First-principles data

Formula	Symmetry	Theory	Modulus of rigidity (G) [GPa]	Young's modulus E [GPa]
TiNbN2	P4/mmm, #123	r2SCAN+rVV10	178	450